Computed values

Task: estimate the SCAN result for K4GaI5 (#79) (remark: doubtful: it includes the strain energy of another functional's geometry).
Answer: E_form -1.5 eV atom⁻¹

Q: What does MACE-MPA-0+D3(BJ) (machine-learned potential) give for CaSbNO2 (Ima2)?
A: The E_form is -1.5 eV atom⁻¹.

Q: What does PET-OMAD-S (machine-learned potential) give for TaAu2 (P6/mmm)?
A: The E_form is -0.1 eV atom⁻¹.

Task: estimate the r2SCAN result for TlAl3P4 (P3m1).
Answer: E_form -0.5 eV atom⁻¹

Q: What does LAK give for GaAl3As2Bi2 (#8) (remark: doubtful: it includes the strain energy of another functional's geometry)?
A: The E_form is -0.2 eV atom⁻¹.

Q: What does HSE06 give for CdZn4SeTe4 (#160)?
A: The E_form is -0.6 eV atom⁻¹.

Q: What does LDA give for Hf3PtSe8 (#164) (remark: doubtful: it includes the strain energy of another functional's geometry)?
A: The E_form is -1.1 eV atom⁻¹.

Task: estimate the HSE06 result for MoRe8 (#139).
Answer: E_form 0.2 eV atom⁻¹

Task: estimate the MACE-MPA-0 (machine-learned potential) result for Mg4ZnS2Te2Se (#8).
Answer: E_form -1.0 eV atom⁻¹

Task: estimate the rVV10 result for SnTaS3Se (P3m1).
Answer: E_form -0.7 eV atom⁻¹

Q: What does optB86b-vdW give for CuZr2N (R3m) (remark: doubtful: it includes the strain energy of another functional's geometry)?
A: The E_form is -0.9 eV atom⁻¹.

Task: estimate the PBEsol result for Re7Os (#187).
Answer: E_form 0.0 eV atom⁻¹